Calculated properties

clean cobalt (0001) surface, MoO2Cl2 adsorbed on a full inhibitor layer of acetylacetone (enol) (bound by Hacac → C5H7O2* + ½ H2; 2.7 per nm²), less one molecule per cell,, A = 1.47 nm² per cell; r²SCAN+rVV10; shortest distance from the molecule's Mo to the surface's Co: 2.37 Å; height of the precursor's Mo above the undisturbed layer's top heavy atom: -1.0 Å; net Bader charge of the adsorbed molecule: -1.37 e